First-principles data

orthorhombic Sc3SiB6 (Pmma), (001) surface plane by PET-MAD, on structures that it relaxed and DFT didn't (remark: on (001), nearest to Si) -> dissociative adsorption barrier of gas-phase H2O (MLIP, on MLIP-relaxed structures) 0.28 eV, H2O dissociation barrier from the adsorbed state, with energies and relaxed structures from a machine-learned interatomic potential 0.82 eV, H2O dissociation TS energy from a machine-learning potential on structures it optimized 0.28 eV
trigonal Ag6V2C (P-3m1), (0001) surface plane by PET-MAD, on structures that it relaxed and DFT didn't (remark: on the second side of (0001), next to Ag) -> dissociative adsorption barrier of gas-phase H2O (MLIP, on MLIP-relaxed structures) 1.33 eV, H2O dissociation barrier from the adsorbed state, with energies and relaxed structures from a machine-learned interatomic potential 1.59 eV, H2O dissociation TS energy from a machine-learning potential on structures it optimized 1.33 eV, dissociative adsorption energy of H2O with fragments on neighboring sites, relaxed and evaluated with a machine-learned potential 0.96 eV
monoclinic Ti5PtO12 (P2/c), (110) surface plane by PET-MAD, on structures that it relaxed and DFT didn't (remark: on (110), with the saddle 1.72 eV below the gas) -> dissociative adsorption barrier of gas-phase H2O (MLIP, on MLIP-relaxed structures) 0.00 eV
monoclinic Al4Hg (P2_1/m), (001) surface plane by PET-MAD, on structures that it relaxed and DFT didn't (remark: on the first side of (001), next to Hg) -> dissociative adsorption barrier of gas-phase H2O (MLIP, on MLIP-relaxed structures) 1.56 eV, H2O dissociation barrier from the adsorbed state, with energies and relaxed structures from a machine-learned interatomic potential 1.76 eV, H2O dissociation TS energy from a machine-learning potential on structures it optimized 1.56 eV, dissociative adsorption energy of H2O with fragments on neighboring sites, relaxed and evaluated with a machine-learned potential 1.29 eV
Pa2CuAu3 (Fmmm), (111) surface by PET-MAD, on structures that it relaxed and DFT didn't (remark: on the Au side of (111), with the saddle 0.95 eV below the gas) -> dissociative adsorption barrier of gas-phase H2O (MLIP, on MLIP-relaxed structures) 0.00 eV